With PBEsol+DMFT, we obtain for Fe15PdB8 [Imm2] a largest paramagnetic-state d-shell local moment at long times of 1.408 Bohr magnetons and a largest unscreened (instantaneous) d-shell local moment of 2.160 Bohr magnetons.

Calculations on Cd at the Ga position (site 2 of 2) in GaSH [P1] (1 out of 8) with r2SCAN+rVV10 (remark: doubtful: the cell isn't fully relaxed) yield a total spin magnetic moment of the cell of 1 Bohr magnetons and a maximum local spin moment of 0.105 Bohr magnetons.

Calculations on a neutral Se vacancy (site 2 of 4) in Mo4SSe4Te3 [Cm] (periodic cell with 24 atoms) with r2SCAN+rVV10 yield a mean radial shift ⟨Δr⟩ of the defect's first neighbours (negative if inward) of -0.021 Å and a maximum host-atom displacement Δr_max of 0.088 Å.

Calculations on a neutral Cu interstitial in Ga3In2As4Sb [Cm] (periodic cell with 30 atoms) with optB86b-vdW yield a computed occupied-unoccupied gap of 0.000 eV.

Calculations on CuCo3 [R-3m] with HISS yield a magnetic moment per atom of 1.35 Bohr magnetons per atom.

With DFT (PBEsol), we obtain for a neutral F vacancy in PdNF [P-1] (36-atom cell) a mean radial shift ⟨Δr⟩ of the defect's first neighbours (negative if inward) of -0.031 Å and a maximum host-atom displacement Δr_max of 0.120 Å.

Calculations on a neutral Sn vacancy (next to 4 Au and 2 Cu) in Sn6InCuAu4 [P1] (24-atom cell, μ_i = μ_i(pure element)) with r2SCAN+SOC (remark: doubtful: it includes the strain energy of another functional's geometry) yield a defect formation energy of 1.28 eV.

With DFT (r2SCAN), we obtain for a neutral Ni vacancy (next to 2 Ni and 6 Sn) in Sn4Ni3 [R-3m] (periodic cell with 28 atoms) a mean density of states in a window of roughly ±0.4 eV centred on E_F of 0.390 states/eV per atom.

With PBEsol+DMFT, we obtain for a neutral N interstitial in Cr8Co [I4/mmm] (27-atom cell) a largest paramagnetic-state d-shell local moment at long times of 0.660 Bohr magnetons and a largest unscreened (instantaneous) d-shell local moment of 1.977 Bohr magnetons.

With DFT (LDA), we obtain for BaZrIr [P4/nmm] a mean density of states in a window of roughly ±0.2 eV centred on E_F of 0.988 states/eV per atom.

With r2SCAN+D3(BJ), we obtain for Zr3Ti2S10 [P-1] a computed largest eigenvalue gap in the neighborhood of the Fermi level of 0.643 eV and a computed occupied-unoccupied gap of 0.643 eV.

With DFT (PBEsol), we obtain for Re at the W position in strontium tungstate [C2/c] (1 out of 4) a computed largest eigenvalue gap in the neighborhood of the Fermi level of 3.215 eV and a computed occupied-unoccupied gap of 0.398 eV.

With r2SCAN+D3(BJ), we obtain for a two-dimensional structure of TiZrHf2Te8 [C2/m] (layer number N = 1) a formation energy from the elements of -0.85 eV/atom.

With rVV10, we obtain for Ta at the Mo position in MoWTi2Te8 [Pmm2] (1 out of 4) a mean density of states in a window of roughly ±0.4 eV centred on E_F of 0.750 states/eV per atom.

Calculations on a (100)-oriented Pd2V surface [Immm] (film 4.0 angstroms in thickness) with PBEsol+SOC yield a surface energy of 2.32 J/m2.

With DFT (r2SCAN), we obtain for I substituting for Te (site 1 of 2) in SrCa5Te6 [C2/m] (1 in 18) a unit-cell parameter a of 7.876 Å, a lattice parameter b of 13.65 Å, a unit-cell edge length c of 7.874 Å, an average distance from the dopant site to its 6 nearest neighbors of 3.340 Å and a relative change in mean atomic volume of -0.255 %.

With DFT (r2SCAN), we obtain for neutral antisite I on the Sc sublattice (6-fold site) in NiSc7I12 [R-3] (periodic cell with 40 atoms) a mean radial shift ⟨Δr⟩ of the defect's first neighbours (negative if inward) of 0.600 Å and a maximum host-atom displacement Δr_max of 1.658 Å.

Calculations on MnCo2CSn [P4/mmm] with DFT (r2SCAN) yield a mean density of states in a window of roughly ±0.4 eV centred on E_F of 0.563 states/eV per atom, a spin polarisation of the electronic states near the Fermi level of -33.97 % and a maximum local spin moment of 2.758 Bohr magnetons.

With HSE03, we obtain for a (001)-oriented V2Nb2C3 surface [C2/m] (film 14.9 angstroms in thickness) a work function of 3.65 eV.

Calculations on a two-dimensional structure of Ge2PtSe2Te2 [C2/m] (layer number N = 1) with HSE06+D3 yield an E_vac − E_VBM of 5.91 eV.

With DFT (r2SCAN), we obtain for V5RhSi2 [P-4m2] a mean density of states in a window of roughly ±0.4 eV centred on E_F of 0.637 states/eV per atom.

Calculations on neutral antisite Sn on the Zn sublattice in Sn2Zn2CaBa [P-3m1] (periodic cell with 24 atoms) with DFT (PBEsol) (remark: doubtful: it relaxed to a cell whose proportions differ from the given one's by over 8%) yield a mean density of states in a window of roughly ±0.4 eV centred on E_F of 0.352 states/eV per atom.

With DFT (PBEsol), we obtain for BaSeS [Cc] a transverse elastic wave velocity in the polycrystal of 1.659 km/s and an elastic Debye temperature θ_D of 178.5 K.

Calculations on Fe substituting for Cu (site 2 of 2) in BaSrCu [P1] (1 in 12) with DFT (PBEsol) yield a unit-cell parameter a of 4.304 Å, a lattice parameter b of 7.442 Å, a unit-cell edge length c of 8.056 Å, an average distance from the dopant site to its 2 nearest neighbors of 2.374 Å and a relative change in mean atomic volume of -0.084 %.

With DFT (r2SCAN), we obtain for a neutral In-on-Ru antisite in Y6RuIn2 [P-62m] (54-atom cell, from the pure elements) a defect formation energy of 0.04 eV.

Calculations on Zn5PdSc2 [P2_1/m] with HISS yield a mean density of states in a window of roughly ±0.4 eV centred on E_F of 0.337 states/eV per atom.

Calculations on CuIr2Nb [I4/mmm] with DFT (PBEsol) yield a cell volume per atom of 14.2 A^3/atom.

Calculations on TiS [P-6m2] with HSE12 yield a mean density of states in a window of roughly ±0.4 eV centred on E_F of 0.105 states/eV per atom.

Calculations on PdRh4V5 [P4/mmm] with optB86b-vdW yield a mean density of states in a window of roughly ±0.4 eV centred on E_F of 1.084 states/eV per atom.

With r2SCAN+SOC, we obtain for Hf at the Ta position in MoNb2Ta2P5 [P-6m2] (1 out of 6) an energy of substitution of -0.49 eV.

Calculations on PtNi [I4_1/amd] with MEAM (force field) yield a cell volume per atom of 13.1 A^3/atom.

Calculations on Cd at the Li position in lithium iodate [P3] (1 out of 6) with HSEsol yield a computed largest eigenvalue gap in the neighborhood of the Fermi level of 4.404 eV, a computed occupied-unoccupied gap of 0.150 eV, a total spin magnetic moment of the cell of 0.993 Bohr magnetons and a maximum local spin moment of 0.060 Bohr magnetons. When undoped LiIO3 (P63) is measured, the band gap is 4.0 eV (298 K).